Computed values

Task: estimate the r2SCAN result for BaOs2O6 (P-31m).
Answer: field gradient Vzz (Os) 15.1 ×10²¹ V/m² and field gradient's asymmetry (Os) 0.00

Task: estimate the r2SCAN result for SrAl(PO4)2 (P-3m1, no. 164).
Answer: Curie temperature 90 K, spin wave stiffness 509 meV Å² and exchange stiffness 1.3 pJ/m

Task: estimate the r²SCAN+rVV10 result for TlHgAsS3 (Cmce).
Answer: field gradient Vzz (Hg) -25.1 ×10²¹ V/m², field gradient's asymmetry (Hg) 0.15, quadrupole coupling size (Hg) 235 MHz and highest NQR line (Hg) 118 MHz

Task: estimate the r2SCAN result for La2IrPt4Ga3 (P-4m2).
Answer: quadrupole coupling size (Ir) 111 MHz and highest NQR line (Ir) 55.6 MHz

Task: estimate the r²SCAN with HSE06 band edges result for chlorine on the oxygen site (Cl_{O}) in monoclinic lanthanum orthoniobate (8f site at (0.24, 0.47, 0.18), most favorable growth conditions for the defect) (remark: further charges may be stable).
Answer: formation energy with Fermi level at valence band top (charge +1) -1.99 eV

Task: estimate the r2SCAN result for Ca(HSeO3)2·H2O (P-1, no. 2) (300 K).
Answer: median free path (heat carriers) 19 nm

Task: estimate the HSE06 result for SmIr3B2 (P6/mmm, no. 191).
Answer: undoped Seebeck coefficient (300 K) -5 μV/K, undoped Seebeck coefficient (600 K) -10 μV/K and undoped Seebeck coefficient (900 K) -15 μV/K

Q: What does r2SCAN give for Au-197 Mossbauer data on HfCuAu (P4/mmm, no. 123)?
A: The quadrupole splitting (Au) is 0.28 mm/s, the field gradient Vzz (Au) is 2.61 ×10²¹ V/m² and the field gradient's asymmetry (Au) is 0.00.

Task: estimate the r2SCAN result for Mg2Ge2As3P (C2, no. 5).
Answer: rms displacement at 298 K (Mg, a) 0.121 Å, rms displacement at 298 K (Mg, b) 0.110 Å, rms displacement at 298 K (Mg, c) 0.110 Å, rms displacement at 298 K (Ge, a) 0.090 Å, rms displacement at 298 K (Ge, b) 0.093 Å and rms displacement at 298 K (Ge, c) 0.094 Å

Q: What does r²SCAN with spin–orbit coupling give for CuMnHfSe4 (Imma, no. 74)?
A: The magnetic anisotropy constant is 0.15 MJ/m³, the magnetic anisotropy energy is 0.14 meV per magnetic atom, the magnetic anisotropy field is 1.2 T and the magnetic hardness parameter is 1.44.

Task: estimate the r2SCAN result for NiPd2Pt (P4/mmm, no. 123).
Answer: field gradient's asymmetry (Pd) 0.27

Task: estimate the r2SCAN result for Ba6Sr8Ir (R-3, no. 148).
Answer: field gradient Vzz (Ba) 2.28 ×10²¹ V/m², quadrupole coupling size (Ba) 13.0 MHz, highest NQR line (Ba) 7.25 MHz, field gradient Vzz (Ir) 0.93 ×10²¹ V/m² and field gradient's asymmetry (Ir) 0.00

Task: estimate the r²SCAN with spin–orbit coupling result for Co2Se (Cmcm, no. 63).
Answer: orbital moments (spins along a, Se) 0.006 μB

Task: estimate the r2SCAN result for Mg4CdS5 (I-4m2, no. 119).
Answer: rms displacement at 298 K (Mg, c) 0.118 Å, rms displacement at 298 K (Mg, perpendicular to c) 0.112 Å, rms displacement at 298 K (Cd, c) 0.128 Å, rms displacement at 298 K (Cd, perpendicular to c) 0.125 Å, rms displacement at 298 K (S, c) 0.112 Å and rms displacement at 298 K (S, perpendicular to c) 0.107 Å

Task: estimate the r2SCAN result for the 193Ir Mössbauer spectrum of AgIrO3 (P-1).
Answer: quadrupole splitting (Ir) -0.81 mm/s, field gradient Vzz (Ir) -5.23 ×10²¹ V/m² and field gradient's asymmetry (Ir) 0.08

Task: estimate the r²SCAN with HSE06 band edges result for manganese on the zinc site (Mn_{Zn}) in AgZn2GaSe4 (I-42m, no. 121) (growth conditions giving the lowest defect formation energy) (remark: further charges may be stable).
Answer: formation energy with Fermi level in mid gap -0.01 eV

Task: estimate the r²SCAN+rVV10 result for Rb3Y3USe8 (R-3m, no. 166).
Answer: site moments (U) 2.00 μB

Task: estimate the r²SCAN with spin–orbit coupling result for MnCu6Zn (P-6m2, no. 187).
Answer: orbital moments (spins along c, Mn) 0.011 μB and orbital moments (spins along a, Mn) 0.011 μB

Q: What does r2SCAN give for BaMgAu2Al2 (P-3m1, no. 164)?
A: The field gradient Vzz (Au) is 10.6 ×10²¹ V/m², the field gradient's asymmetry (Au) is 0.00, the quadrupole coupling size (Au) is 140 MHz and the highest NQR line (Au) is 70.1 MHz.

Task: estimate the r²SCAN+rVV10 with HSE06 band edges result for Fm-3m PbS(100) on P42/nmc ZrO2(001) (remark: this method missed its lab check).
Answer: conduction offset (film less substrate) -0.94 eV

Task: estimate the r2SCAN result for Ti(AsO4)F (C2/c, no. 15).
Answer: rms displacement at 298 K (Ti, a) 0.072 Å, rms displacement at 298 K (Ti, b) 0.087 Å, rms displacement at 298 K (Ti, c) 0.072 Å, rms displacement at 298 K (As, a) 0.069 Å, rms displacement at 298 K (As, b) 0.074 Å and rms displacement at 298 K (As, c) 0.070 Å

Q: What does r2SCAN give for Co6GeSi (P4/mmm, no. 123)?
A: The mean Bader charge (Ge) is -0.06 e and the mean Bader charge (Si) is 0.22 e.

Task: estimate the r²SCAN+U+rVV10 result for TlTi2Cl8 (P-1, no. 2).
Answer: site moments (Ti) 0.43 μB

Task: estimate the r2SCAN result for amorphous Fe82P18 (remark: a learned potential made the glass; the density missed its lab check).
Answer: Young's modulus 125.450 GPa

Task: estimate the HSE06 result for the arsenic self-interstitial (As_{i}) in Ga4AsP3 (P-43m, no. 215) (remark: further charges may be stable).
Answer: transition level above valence band (+1/-1) 1.15 eV and transition level below conduction band (+1/-1) 0.79 eV

Q: What does r2SCAN give for MgNiO2 (P4/mmm, no. 123)?
A: The Neel temperature is 444 K, the mean field temperature is 607 K, the Curie Weiss temperature is -588 K, the magnon bandwidth is 180 meV and the fastest magnon speed is 64 km/s.

Q: What does r²SCAN with spin–orbit coupling give for conduction-band electrons in Rb2Si2O5 (rubidium disilicate) (C2/c, no. 15)?
A: The highest power factor over relaxation time (600 K) is 8.0 ×10¹⁰ W/(m K² s).

Q: What does r²SCAN with spin–orbit coupling give for CoMn2Ti2S8 (C2/m, no. 12)?
A: The orbital moments (spins along [−0.39 0 1], Co) is 0.063 μB, the orbital moments (spins along [−0.39 0 1], Mn) is 0.004 μB and the orbital moments (spins along b, Mn) is 0.004 μB.

Task: estimate the r²SCAN with spin–orbit coupling result for IrPd2Pt (P4mm).
Answer: magnetic anisotropy constant 3.47 MJ/m³, magnetic anisotropy energy 1.3 meV per magnetic atom, magnetic anisotropy field 33 T, magnetic hardness parameter 7.92 and bound on the energy product 14 kJ/m³

Task: estimate the r²SCAN+rVV10 result for Ba2MgAu (R3m, no. 160).
Answer: nearest neighbours (Mg–Au) 2.75 Å, nearest neighbours (Ba–Au) 3.55 Å and nearest neighbours (Ba–Mg) 3.55 Å

Q: What does r²SCAN+rVV10 shifted to the HSE06 gap give for Cs2Ti2S9 (R3, no. 146)?
A: The direct absorption at 589 nm is 12 per μm.

Q: What does r2SCAN give for Ir-193 Mossbauer data on Ti4IrGa (C2/m, no. 12)?
A: The quadrupole splitting (Ir) is -2.29 mm/s, the field gradient Vzz (Ir) is -14.2 ×10²¹ V/m² and the field gradient's asymmetry (Ir) is 0.51.